Q: What does r2SCAN+rVV10 give for an As atom (bonded to 3 H, and to Cu of the surface) of intact adsorbed AsH3 on Cu(100) (clean surface) (adsorbate coverage of 0.99 per nm²)?
A: The As–H bond length is 1.51 angstrom, the r(As_ads–Cu_surf) is 2.37 angstrom and the height above the topmost non-hydrogen atom of the adsorbate-free surface is 2.5 angstrom.